Computed values

Formula & Case & Functional & Remark & Result \\
\hline
SiH$_3$N(CH$_3$)$_2$ adsorbed on the PF$_3$-precovered Si-terminated NiSi$_2$(111) surface (1.7 PF$_3$/nm²) & in-plane cell area 1.15 nm² & rev-vdW-DF2 & an adsorbed state may be short-lived & nearest surface Si distance from adsorbate N 2.05 Å; C–N bond distance in the adsorbate 1.50 Å; N–Si bond distance in the adsorbate 1.84 Å; longest silicon-hydrogen bond length in the adsorbate 1.49 Å \\
(2,4-dimethylpentadienyl)(ethylcyclopentadienyl)ruthenium adsorbed on bare W(110) & associative (non-dissociative) adsorption at 0.88 nm⁻² & r2SCAN+rVV10 & partly dissociated, with a bond stretched by over 18% & largest change in Ru-C bond length on adsorption 2.359 Å; maximum adsorption-induced C–C bond length change 0.087 Å; largest change in C-H bond length on adsorption 0.062 Å \\
amorphous GeSe & reaction Ge-Ge + H2S → Ge-SH + H-Ge of one molecule with one Ge-Ge bond, at one 2.6 Å bond picked for a low transition state, with the attacked Ge bonded to 2 Se and 1 Ge, and the leaving Ge to 2 Se and 2 Ge at angles of 103°, 110° and 127° to the bond, before the molecule comes & r2SCAN+rVV10 & a learned potential made the glass & net Bader charge of the germanium atom under attack 0.57 e; partial charge (Bader) on the leaving Ge 0.53 e \\
a-SiO$_2$ surface at a coverage of 4.1 F nm⁻² & etch step (*O)2SiF2 + HF(g) + H2O(g) → (*O)SiF3 + *OH + H2O(g) (HF breaking the Si-O back bond, with H2O as the proton's relay; once the site has reacted with 1 HF), site: Si, initial bonds: F 1.56 Å, F 1.57 Å, O 1.60 Å, O 1.60 Å, bond broken: 1.60 Å, cell area: 1.45 nm² & r2SCAN+rVV10 & one edge is a state of the slab's back; one patch of a glass that a learned potential made; one site of one small amorphous model; the surface is metastable, as it has a lower form & vacuum-referenced highest occupied eigenvalue of the slab prior to the step -8.84 eV; lowest unoccupied level of the slab relative to the vacuum level before reaction -2.33 eV; highest occupied orbital energy ε$_{HOMO}$ of the slab relative to E$_{vac}$ (post-step, any volatile product removed) -8.70 eV; lowest unoccupied orbital energy ε$_{LUMO}$ of the slab relative to E$_{vac}$ (post-step, any volatile product removed) -2.14 eV \\
clean CoO(100) surface & reaction Co* + 2 HCl(g) + pyridine(g) → Co vacancy holding 2 H + CoCl2(py)(g) (py = pyridine) at a top Co atom (originally bonded to 5 O), surface area of 1.42 nm² per cell & r2SCAN+rVV10 & not checked against measurements; a structure isn't fully relaxed & overall reaction energy per removed atom -1.33 eV \\
bond scission step IrF$_6$* → IrF$_5$* + F* on the Al/Ir-terminated (110) facet of IrAl at an initial coverage of 7.8 H* per nm² & in-plane cell area 1.02 nm² & harmonic transition-state theory on r2SCAN+rVV10//rev-vdW-DF2 & the same calculation in rev-vdW-DF2 missed its lab check on clean surfaces' barriers; the layer rearranges into a higher form than its reference, and a lower one may exist; an adsorbed state may be short-lived; may be too fast, as any rise to the separated fragments isn't counted & log10(k$_1$/s⁻¹), forward step, T = 200 °C 12.3; log10(k$_1$/s⁻¹), forward step, T = 300 °C 12.3; log10(k$_1$/s⁻¹), forward step, T = 400 °C 12.3 \\
bilayer of WSiGeN4 (N-Si-N-W-N-Ge-N from the bottom) on WSiGeN4 (N-Ge-N-W-N-Si-N from the bottom) in AbBcBbA BaAcAaB stacking & site order: bottom to top, uppercase = anion & HSE06 on r2SCAN+rVV10 geometries & not checked against measurements & VB edge position at Γ relative to E$_{vac}$ on the upper side -5.807 eV; layer 1 character of the valence-band maximum (bottom layer = 1) 50 %; layer 2 character of the valence-band maximum (bottom layer = 1) 50 %; energy of the conduction band bottom at K with the top-side vacuum level set to zero -3.634 eV; layer-resolved CBM weight (layer 1, numbered bottom to top) 50 %; layer-resolved CBM weight (layer 2, numbered bottom to top) 50 % \\
transition state in the aqueous cleavage of the Si-Si bond of SiH(OSiH3)(SiH3)-SiH3 (a cluster model of silicon's native oxide) by HF with H3O⁺ & 3 further explicit waters, etchant at 1 mol/L, its parts already together, direct path with no adduct; at this point: Si-F forms, Si-Si breaks and 4 H transfers & B3LYP-D4/C-PCM & - & length of the Si–Si bond to the leaving group 2.889 Å; imaginary frequency magnitude 113 1/cm; Si···F distance for the bond being formed 1.709 Å; forming bond–leaving group bond angle 168 deg \\
OH/InP(100)-(2×2), P dimers with one H apiece & associative (non-dissociative) adsorption at 0.72 nm⁻² & rev-vdW-DF2//r2SCAN+rVV10 & not checked against measurements; a bond of the surface opens & E$_{ad}$ (negative values indicate attraction to the surface) -2.54 eV \\
amorphous In-Ga-Zn oxide (In:Ga:Zn = 5:1:3) & O atom (bonded to 4 In; 2.70 Å from the defect) (the higher in shift of 2 such) at an O vacancy holding one H (charge -1; as H on metal; the missing O was bonded to 4 In; nearest metals In at 1.8 Å, In at 1.9 Å, In at 2.1 Å, In at 2.8 Å and Ga at 3.7 Å) & r²SCAN & not checked against measurements; a learned potential made the glass; it may ionize in a larger cell; metals trap two of the electrons, and in HSE06 such forms are almost never as stable as charge +1; without the cell's charged background, about 0.2 eV higher per unit of positive charge; with the core hole its sign may differ & O 1s BE shift (initial state only) vs. mean O BE of the defect-free film 0.36 eV; O 1s BE shift (initial state only, same atom, defective minus pristine) 0.13 eV \\
P at the coincidence interface of Rh(111) with Ti(0001) & one solute atom per 1.00 nm², matched at 16:13 surface cells, rotated by 13.9°, Ti strained by 1.6% and 1.6% & GGA-PBEsol & not checked against measurements; an idealized interface, with no sites tried inside the Ti & ΔE$_{seg}$ for the most stable segregation site, bulk Rh substitutional reference (negative = attractive) -0.94 eV \\
amorphous InGaZnO_x (In/Ga/Zn molar ratio 3/1/1) & Zn atom (bonded to 4 O; 2.89 Å from the defect) at an O vacancy holding one H (charge +1; as H on metal; the missing O was bonded to 3 In and 1 Zn; nearest metals In at 2.1 Å, In at 2.2 Å, Zn at 2.6 Å, In at 2.7 Å and Zn at 2.9 Å) & r²SCAN & not checked against measurements; a learned potential made the glass; without the cell's charged background, about 0.2 eV higher per unit of positive charge; with the core hole its sign may differ & Zn 1s BE shift (initial state only) vs. mean Zn BE of the defect-free film 0.15 eV; Zn 1s BE shift (initial state only, same atom, defective minus pristine) 0.01 eV \\